crystal, system, functional, remark, result
dissociation of adsorbed N2 into 2 N adatoms on Rh(211) with NH preadsorbed at 9.4 nm⁻², in-plane cell area 1.07 nm², r2SCAN+rVV10//rev-vdW-DF2, "not checked against measurements; the layer rearranges into a higher form than its reference, and a lower one may exist; the slab's lower magnetic state isn't used", ΔE of reaction with adsorbates at infinite separation 1.76 eV
wurtzite AlN, "O–Mg defect pair (O(N)–Mg(Al)), charge +1, spin 1/2, about Cs symmetry, nucleus: Mg with 3 N at 1.98 to 2.21 Å and 1 O at 2.02 Å, part of the defect, 2.21 Å from the atom with the most spin", PBEsol on HSE06 geometries, the isotropic part lacks core polarization, isotropic part of the ²⁵Mg hyperfine tensor 4.21 MHz; axial component b of the ²⁵Mg hyperfine tensor (A∥ = A_iso + 2b) -1.23 MHz